compound & case & method & remark & result \\
\hline
Si-Si bond oxidation of SiH(OSiH$_3$)$_2$-SiH$_3$ (cluster model of silicon's native oxide) by H$_2$O$_2$ with HF in aqueous solution & 3 further explicit waters, etchant at 1 mol/L, its parts already together, one-step oxidation & ωB97M-V/SMD//B3LYP-D4 & this method missed its lab check & Gibbs free energy barrier at 25 °C (largest rise from the reactants or any preceding minimum) 108.5 kJ mol⁻¹; log10 of the per-bond transition state theory rate in s⁻¹ at 25 °C with 1 M preformed etchant complex -6.2 \\
Si-Ge bond oxidation in SiGe (modeled as a SiF$_3$-Ge(SiH$_3$)$_3$ cluster) by peracetic acid (PAA) in aqueous solution & 3 further explicit waters, etchant at 1 mol/L, an alternative to the lowest path found, multistep oxidation & PBE0-D3(BJ)/SMD//B3LYP-D4 & this method missed its lab check; ωB97M-V's barriers for Ge and SiGe are far above those from measured etch rates & Gibbs free energy barrier at 25 °C (largest rise from the reactants or any preceding minimum) 35.2 kJ mol⁻¹ \\
rupture of the Si–N linkage upon H$_2$F$_3$⁻ attack on Si(NHSiH$_3$)$_2$(NH$_2$)–NH$_2$ (a molecular model of silicon nitride) in aqueous media & 3 further explicit waters, etchant at 1 mol/L, an alternative to the lowest path found, associative path & r2SCAN-D4/SMD//B3LYP-D4 & this method missed its lab check; ωB97M-V's Si-N barriers are far below those from measured etch rates & Gibbs free energy barrier at 25 °C (largest rise from the reactants or any preceding minimum) 36.6 kJ mol⁻¹ \\
NH$_4$⁺-assisted cleavage by F⁻ of the Ge–Si bond in a Ge(SiH$_3$)$_3$-SiH$_3$ cluster representing SiGe in water & 3 further explicit waters, etchant at 1 mol/L, its parts already together, direct path with no adduct & PBE0-D3(BJ)/SMD//B3LYP-D4 & this method missed its lab check; a lower path may exist; ωB97M-V's barriers for Ge and SiGe are far above those from measured etch rates & Gibbs free energy barrier at 25 °C (largest rise from the reactants or any preceding minimum) 199.0 kJ mol⁻¹; log10 of the per-bond transition state theory rate in s⁻¹ at 25 °C with 1 M preformed etchant complex -22.1 \\
Si-C bond oxidation of SiF$_3$-CH$_2$SiH$_3$ (cluster model for SiC or SiCO) by aqueous peroxyacetic acid & 3 further explicit waters, etchant at 1 mol/L, multistep oxidation & PBE0-D3(BJ)/SMD//B3LYP-D4 & this method missed its lab check & Gibbs free energy barrier at 25 °C (largest rise from the reactants or any preceding minimum) 113.7 kJ mol⁻¹; log10 of the pseudo-first-order Eyring rate constant per bond in s⁻¹ at 25 °C and 1 mol/L etchant -7.1 \\
HF/HCl-driven Si-O bond-breaking step of Si(OH)$_2$-O within the strained SiO$_2$ model ring Si(OH)$_2$O(SiH$_2$O)$_2$, in water & 3 further explicit waters, etchant at 1 mol/L, its parts already together, associative path & r2SCAN-D4/SMD//B3LYP-D4 & this method missed its lab check & Gibbs free energy barrier at 25 °C (largest rise from the reactants or any preceding minimum) 55.4 kJ mol⁻¹; log10 of the per-bond transition state theory rate in s⁻¹ at 25 °C with 1 M preformed etchant complex 3.1 \\
aqueous Ge-O scission with the HF/H$_3$O⁺ pair as the etchant (Ge(OGeH$_3$)(OH)$_2$-OGeH$_3$ cluster for GeO$_2$) & 3 further explicit waters, etchant at 1 mol/L, its parts already together, associative path & r2SCAN-D4/SMD//B3LYP-D4 & this method missed its lab check & Gibbs free energy barrier at 25 °C (largest rise from the reactants or any preceding minimum) 28.1 kJ mol⁻¹; log10 of the per-bond transition state theory rate in s⁻¹ at 25 °C with 1 M preformed etchant complex 7.9 \\
the aqueous cleavage of the Si-Si bond of SiH(SiH3)2-SiH3 (a cluster model of silicon) by HF & 2 further explicit waters, etchant at 1 mol/L, an alternative to the lowest path found, associative path & ωB97M-V/C-PCM//B3LYP-D4 & this method missed its lab check & Gibbs free energy barrier at 25 °C (largest rise from the reactants or any preceding minimum) 152.9 kJ mol⁻¹ \\
SiH(GeH$_3$)(OH)-H + H2O (aqueous Si-H cleavage, SiGe cluster model) & 3 further explicit waters, in pure water, an alternative to the lowest path found, direct path with no adduct & r2SCAN-D4/SMD//B3LYP-D4 & this method missed its lab check & Gibbs free energy barrier at 25 °C (largest rise from the reactants or any preceding minimum) 86.0 kJ mol⁻¹ \\
the aqueous cleavage of the Si-O bond of SiF3-OSi(OH)3 (a cluster model of SiO2) by OH⁻ & 6 further explicit waters, etchant at 1 mol/L, associative path & LC-ωPBE-D3(BJ)/SMD//B3LYP-D4 & this method missed its lab check & Gibbs free energy barrier at 25 °C (largest rise from the reactants or any preceding minimum) 52.1 kJ mol⁻¹; log10 of the pseudo-first-order Eyring rate constant per bond in s⁻¹ at 25 °C and 1 mol/L etchant 3.7 \\
aqueous reaction between the NH$_2$O⁻ anion and SiF$_3$-H that breaks the Si–H bond & 3 further explicit waters, etchant at 1 mol/L, associative path & DLPNO-CCSD(T)/CBS//B3LYP-D4 plus ωB97M-V/SMD solvation & this method missed its lab check & Gibbs free energy of activation ΔG‡ at 25 °C for the greatest climb from the reactants or any previously reached minimum (whether or not on the path) 57.3 kJ mol⁻¹; log10 of the pseudo-first-order Eyring rate constant per bond in s⁻¹ at 25 °C and 1 mol/L etchant 2.8 \\
the aqueous cleavage of the Si-N bond of Si(NH2)2-NH in the ring Si(NH2)2NH(SiH2NH)3 (a cluster model of silicon nitride) by F⁻ & 3 further explicit waters, etchant at 1 mol/L, associative path & PBE0-D3(BJ)/SMD//B3LYP-D4 & this method missed its lab check; ωB97M-V's Si-N barriers are far below those from measured etch rates & Gibbs free energy barrier at 25 °C (largest rise from the reactants or any preceding minimum) 85.4 kJ mol⁻¹; log10 of the pseudo-first-order Eyring rate constant per bond in s⁻¹ at 25 °C and 1 mol/L etchant -2.2 \\
aqueous cleavage of the Si-Si bond of SiF$_2$-Si on an edge of a ten-atom silicon cage capped with H, as on a (100) face (a cluster model of silicon), by F⁻ with NH$_4$⁺ & 3 further explicit waters, etchant at 1 mol/L, its parts already together, an alternative to the lowest path found, associative path & r2SCAN-D4/SMD//B3LYP-D4 & this method missed its lab check; rough, as a constrained structure stands in for a saddle & Gibbs free energy barrier at 25 °C (largest rise from the reactants or any preceding minimum) 45.2 kJ mol⁻¹ \\
wet-etch step in which aqueous HF$_2$⁻ breaks the W-O bond of the WO$_3$ cluster model WO$_2$(OH)-OWO$_2$OH & 6 further explicit waters, etchant at 1 mol/L, an alternative to the lowest path found, a path on which the metal first binds the new group & ωB97M-V/C-PCM//B3LYP-D4 & this method missed its lab check; the metal has fewer neighbors than in many solids, so may react far more easily than its film; the metal may hold too few waters; ωB97M-V's barriers on metals are below measured ones; forms with a further bridge, which can be much lower, were left out & Gibbs free energy barrier at 25 °C (largest rise from the reactants or any preceding minimum) 64.0 kJ mol⁻¹ \\
the aqueous cleavage of the Si-Si bond of Si(SiH3)(OH)2-SiH3 (a cluster model of silicon) by water & 4 further explicit waters, in pure water, an alternative to the lowest path found, associative path & ωB97M-V/SMD//B3LYP-D4 & this method missed its lab check & Gibbs free energy barrier at 25 °C (largest rise from the reactants or any preceding minimum) 89.7 kJ mol⁻¹ \\
the aqueous cleavage of the Si-N bond of SiF3-NHSiH3 (a cluster model of silicon nitride) by HF2⁻ & 4 further explicit waters, etchant at 1 mol/L, an alternative to the lowest path found, associative path & LC-ωPBE-D3(BJ)/SMD//B3LYP-D4 & this method missed its lab check; ωB97M-V's Si-N barriers are far below those from measured etch rates & Gibbs free energy barrier at 25 °C (largest rise from the reactants or any preceding minimum) 33.8 kJ mol⁻¹ \\
aqueous cleavage of the Ti-N bond of Ti(OH)3-NHTi(OH)3 (a cluster model of the oxidised surface of a nitride of Ti) by water (helped by NH3) & 3 further explicit waters, etchant at 1 mol/L, hydrolysis & ωB97M-V/C-PCM//B3LYP-D4 & this method missed its lab check; the metal has fewer neighbors than in many solids, so may react far more easily than its film; the metal may hold too few waters; ωB97M-V's barriers on metals are below measured ones; forms with a further bridge, which can be much lower, were left out & Gibbs free energy barrier at 25 °C (largest rise from the reactants or any preceding minimum) 6.4 kJ mol⁻¹; log10 of the pseudo-first-order Eyring rate constant per bond in s⁻¹ at 25 °C and 1 mol/L etchant 11.7 \\
the aqueous cleavage of the Si-O bond of SiF3-OHf(OH)3 (a cluster model of a silicate of Hf) by HF with H3O⁺ & 3 further explicit waters, etchant at 1 mol/L, its parts already together, an alternative to the lowest path found, associative path & ωB97M-V/SMD//B3LYP-D4 & this method missed its lab check; the metal has fewer neighbors than in many solids, so may react far more easily than its film; the metal may hold too few waters; forms with a further bridge, which can be much lower, were left out & Gibbs free energy barrier at 25 °C (largest rise from the reactants or any preceding minimum) 38.0 kJ mol⁻¹ \\
Hf–N bond cleavage in HfF$_3$-NHHf(OH)$_3$ (a cluster model of an oxidized hafnium nitride surface) by HCl in aqueous solution & 3 further explicit waters, etchant at 1 mol/L, its parts already together, a path on which the metal first binds the new group & r2SCAN-D4/SMD//B3LYP-D4 & this method missed its lab check; the metal has fewer neighbors than in many solids, so may react far more easily than its film; the metal may hold too few waters; ωB97M-V's barriers on metals are below measured ones; forms with a further bridge, which can be much lower, were left out & Gibbs free energy barrier at 25 °C (largest rise from the reactants or any preceding minimum) 61.9 kJ mol⁻¹; log10 of the per-bond transition state theory rate in s⁻¹ at 25 °C with 1 M preformed etchant complex 2.0 \\
OH⁻-induced Si–Si cleavage of SiF$_3$-SiH(SiH$_3$)$_2$ in water (cluster model for Si) & 3 further explicit waters, etchant at 1 mol/L, associative path & LC-ωPBE-D3(BJ)/SMD//B3LYP-D4 & this method missed its lab check & Gibbs free energy barrier at 25 °C (largest rise from the reactants or any preceding minimum) 70.9 kJ mol⁻¹; log10 of the pseudo-first-order Eyring rate constant per bond in s⁻¹ at 25 °C and 1 mol/L etchant 0.4 \\
Si(SiH$_3$)$_3$–Br + HF reaction in water (Si–Br cleavage, cluster model of Si following a halogen etch) & 4 further explicit waters, etchant at 1 mol/L, associative path & LC-ωPBE-D3(BJ)/SMD//B3LYP-D4 & this method missed its lab check; rough, as its top isn't a saddle & Gibbs free energy barrier at 25 °C (largest rise from the reactants or any preceding minimum) 32.6 kJ mol⁻¹; log10 of the pseudo-first-order Eyring rate constant per bond in s⁻¹ at 25 °C and 1 mol/L etchant 7.1 \\
the aqueous cleavage of the Si-C bond of SiF3-C2H5 (a cluster model of a low-k film, as made or after a plasma) by F⁻ & 3 further explicit waters, etchant at 1 mol/L, associative path & ωB97M-V/SMD//B3LYP-D4 & this method missed its lab check & Gibbs free energy of activation ΔG‡ at 25 °C for the greatest climb from the reactants or any previously reached minimum (whether or not on the path) 126.6 kJ mol⁻¹; log10 of the pseudo-first-order Eyring rate constant per bond in s⁻¹ at 25 °C and 1 mol/L etchant -9.4; per-bond log_10(k$_{TST}$/L mol⁻¹ s⁻¹) at 25 °C in the dilute limit -8.7 \\
the aqueous cleavage of the Zr-N bond of ZrF3-NHZr(OH)3 (a cluster model of the oxidised surface of a nitride of Zr) by H2O2 (keeping its O-O bond) & 3 further explicit waters, etchant at 1 mol/L, a path on which the metal first binds the new group & ωB97M-V/C-PCM//B3LYP-D4 & this method missed its lab check; the metal has fewer neighbors than in many solids, so may react far more easily than its film; the metal may hold too few waters; ωB97M-V's barriers on metals are below measured ones; forms with a further bridge, which can be much lower, were left out & Gibbs free energy barrier at 25 °C (largest rise from the reactants or any preceding minimum) 75.5 kJ mol⁻¹; log10 of the pseudo-first-order Eyring rate constant per bond in s⁻¹ at 25 °C and 1 mol/L etchant -0.4 \\
SiGe cluster model SiH(GeH$_3$)$_2$-H undergoing Si-H oxidation by H$_2$O$_2$ in water & 3 further explicit waters, etchant at 1 mol/L, an alternative to the lowest path found, one-step oxidation & ωB97M-V/C-PCM//B3LYP-D4 & this method missed its lab check & Gibbs free energy barrier at 25 °C (largest rise from the reactants or any preceding minimum) 155.5 kJ mol⁻¹ \\
aqueous oxidation of the Ge-Si bond of Ge(OH)-Si at a corner of a ten-atom cage cut from silicon and capped with H, as on a (111) face, with Si elsewhere (a cluster model of SiGe) by H2O2 & 3 further explicit waters, etchant at 1 mol/L, multistep oxidation & ωB97M-V/SMD//B3LYP-D4 & this method missed its lab check; ωB97M-V's barriers for Ge and SiGe are far above those from measured etch rates & Gibbs free energy barrier at 25 °C (largest rise from the reactants or any preceding minimum) 86.5 kJ mol⁻¹; log10 of the pseudo-first-order Eyring rate constant per bond in s⁻¹ at 25 °C and 1 mol/L etchant -2.4; per-bond log_10(k$_{TST}$/L mol⁻¹ s⁻¹) at 25 °C in the dilute limit -2.4 \\
the aqueous cleavage of the Zn-O bond of Zn(OH)(H2O)2-OZn(OH)(H2O)2 (a cluster model of an oxide of In, Ga, Zn or Sn, such as IGZO or ITO) by HBr & 3 further explicit waters, etchant at 1 mol/L, its parts already together, a path on which the metal first binds the new group & PBE0-D3(BJ)/SMD//B3LYP-D4 & this method missed its lab check; the metal has fewer neighbors than in many solids, so may react far more easily than its film; the metal may hold too few waters; ωB97M-V's barriers on metals are below measured ones; forms with a further bridge, which can be much lower, were left out & Gibbs free energy barrier at 25 °C (largest rise from the reactants or any preceding minimum) 32.0 kJ mol⁻¹; log10 of the per-bond transition state theory rate in s⁻¹ at 25 °C with 1 M preformed etchant complex 7.2 \\
aqueous cleavage of the Si-Si bond of SiH(OSiH3)(SiH3)-SiH3 (a cluster model of silicon's native oxide) by OH⁻ with N(CH3)4⁺ & 3 further explicit waters, etchant at 1 mol/L, its parts already together, associative path & ωB97M-V/C-PCM//B3LYP-D4 & this method missed its lab check; rough, as its top isn't a saddle & Gibbs free energy barrier at 25 °C (largest rise from the reactants or any preceding minimum) 31.0 kJ mol⁻¹; log10 of the per-bond transition state theory rate in s⁻¹ at 25 °C with 1 M preformed etchant complex 7.4 \\
the aqueous cleavage of the Ti-O bond of Ti(OH)3-OSi(OH)3 (a cluster model of a silicate of Ti) by OH⁻ & 3 further explicit waters, etchant at 1 mol/L, hydrolysis & r2SCAN-D4/SMD//B3LYP-D4 & this method missed its lab check; the vibrations don't confirm a saddle; the metal has fewer neighbors than in many solids, so may react far more easily than its film; the metal may hold too few waters; ωB97M-V's barriers on metals are below measured ones; forms with a further bridge, which can be much lower, were left out & Gibbs free energy barrier at 25 °C (largest rise from the reactants or any preceding minimum) 36.7 kJ mol⁻¹; log10 of the pseudo-first-order Eyring rate constant per bond in s⁻¹ at 25 °C and 1 mol/L etchant 6.4 \\
the aqueous cleavage of the Si-O bond of Si(CH3)(OH)2-OSiH3 (a cluster model of a low-k organosilicate) by H3PO4 with H3O⁺ & 3 further explicit waters, etchant at 1 mol/L, its parts already together, an alternative to the lowest path found, direct path with no adduct & ωB97M-V/SMD//B3LYP-D4 & this method missed its lab check & Gibbs free energy barrier at 25 °C (largest rise from the reactants or any preceding minimum) 83.7 kJ mol⁻¹ \\
aqueous Si-O scission with the H$_3$PO$_4$/H$_3$O⁺ pair as the etchant (Si(OH)$_2$F-OSiH$_3$ cluster for SiO$_2$) & 3 further explicit waters, etchant at 1 mol/L, its parts already together, an alternative to the lowest path found, associative path & PBE0-D3(BJ)/SMD//B3LYP-D4 & this method missed its lab check & Gibbs free energy barrier at 25 °C (largest rise from the reactants or any preceding minimum) 70.9 kJ mol⁻¹ \\
wet-etch step in which aqueous H$_3$O⁺ cleaves the Si-Si bond of the Si cluster model SiF$_3$-SiH$_3$ by acid hydrolysis & 3 further explicit waters, etchant at 1 mol/L, associative path & DLPNO-CCSD(T)/CBS//B3LYP-D4 plus ωB97M-V/SMD solvation & this method missed its lab check; probably too high, as the hydronium must stay beside the bond & Gibbs free energy barrier at 25 °C (largest rise from the reactants or any preceding minimum) 185.0 kJ mol⁻¹; log10 of the pseudo-first-order Eyring rate constant per bond in s⁻¹ at 25 °C and 1 mol/L etchant -19.6 \\
the aqueous cleavage of the Si-Si bond of SiF3-SiH2SiH3 (a cluster model of silicon) by F⁻ & 3 further explicit waters, etchant at 1 mol/L, an alternative to the lowest path found, associative path & PBE0-D3(BJ)/SMD//B3LYP-D4 & this method missed its lab check; rough, as a constrained structure stands in for a saddle & Gibbs free energy barrier at 25 °C (largest rise from the reactants or any preceding minimum) 76.7 kJ mol⁻¹ \\